Computed values

PET-OMat-S (machine-learned potential) predicts that the (101) surface of Sc8InS4 [I4/m] (6.9 Å film) has a γ_surf of 1.10 J/m2.
PET-OMat-S (machine-learned potential) gives MnPd₄(001) surface [I4/m] (film thickness 3.9 Å) (remark: not the ground state) a γ_surf of 1.53 J/m2.
DFT (PBEsol) predicts that the (11-20) surface of Ti4InSbN2 [P-6m2] (7.9 Å film) has a γ_surf of 1.72 J/m2.
DFT (r2SCAN) gives Y₆N₅F(010) surface [C2/m] (film thickness 10.3 Å) a γ_surf of 2.54 J/m2.
HSE12 gives Ta₄Ru₅Zn(110) surface [P4/mmm] (film thickness 6.7 Å) (remark: doubtful: it includes the strain energy of another functional's geometry) a γ_surf of 2.49 J/m2.
DFT (PBEsol) gives VRuIrGa(110) surface [F-43m] (film thickness 8.5 Å) a γ_surf of 2.06 J/m2.
DFT (PBEsol) predicts that RbSnCl₃(010) surface [Amm2] (film thickness 7.6 Å) (remark: doubtful: the cells may differ in a second way, such as a distortion that only some of them made, so their differences needn't come from the stated change) has a γ_surf of 0.03 J/m2.
DFT (PBEsol) gives the (110) surface of Ta4WRu [P4/mmm] (9.0 Å film) a γ_surf of 2.96 J/m2.
r²SCAN+SOC gives the (100) surface of Ta4VGe3 [I4/mcm] (10.0 Å film) (remark: doubtful: it includes the strain energy of another functional's geometry) a γ_surf of 2.60 J/m2.
PET-MAD-S 1.6 (machine-learned potential) gives Hf₆PtSe₂(10-10) surface [P-62m] (film thickness 19.2 Å) a γ_surf of 1.19 J/m2.
hybrid DFT (HSE06) gives the (110) surface of IrPtGe4 [I41/amd] (6.3 Å film) (remark: doubtful: it includes the strain energy of another functional's geometry) a γ_surf of 1.12 J/m2.
hybrid DFT (HSE06) predicts that MgLa₃Zn₄(10-10) surface [R-3m] (film thickness 4.4 Å) (remark: doubtful: it includes the strain energy of another functional's geometry) has a γ_surf of 0.94 J/m2.
MACE-MPA-0+D3(BJ) (machine-learned potential) predicts that La₂WN₄(010) surface [Fddd] (film thickness 13.3 Å) has a γ_surf of 1.40 J/m2.
r²SCAN+SOC predicts that Ba₂Au₂Sn(010) surface [Immm] (film thickness 12.8 Å) (remark: doubtful: it includes the strain energy of another functional's geometry) has a γ_surf of 0.48 J/m2.
DFT (PBEsol) predicts that La₂AsSe(110) surface [P4/mmm] (film thickness 6.1 Å) has a γ_surf of 0.66 J/m2.
DFT (r2SCAN) gives the (010) surface of CuPdBiSe3 [P212121] (7.9 Å film) a γ_surf of 0.55 J/m2.
PET-MAD-S 1.6 (machine-learned potential) predicts that the (010) surface of SrZn2F6 [C2/m] (6.0 Å film) has a γ_surf of 0.53 J/m2.
rev-vdW-DF2 predicts that the (101) surface of Sr2BiF2 [I4/mmm] (15.5 Å film) (remark: doubtful: it includes the strain energy of another functional's geometry) has a γ_surf of 0.72 J/m2.
DFT (PBEsol) gives Hf₄GePN₂(11-20) surface [P-6m2] (film thickness 4.9 Å) a γ_surf of 2.00 J/m2.
BLYP+D3 gives Cd₄S₃Te(11-20) surface [R3m] (film thickness 8.5 Å) (remark: doubtful: it includes the strain energy of another functional's geometry) a γ_surf of 0.55 J/m2.
DFT-LDA gives TaRh₂(001) surface [I4₁/amd] (film thickness 12.0 Å) (remark: doubtful: it includes the strain energy of another functional's geometry) a γ_surf of 3.03 J/m2.
DFT (r2SCAN) predicts that the (110) surface of ZrCoNiZn [F-43m] (4.2 Å film) has a γ_surf of 1.72 J/m2.
hybrid DFT (HSE06) gives the (010) surface of Sr2CaP4 [Fdd2] (12.8 Å film) a γ_surf of 0.52 J/m2.
HSEsol predicts that VPt₈(110) surface [I4/mmm] (film thickness 11.7 Å) (remark: doubtful: it includes the strain energy of another functional's geometry) has a γ_surf of 2.11 J/m2.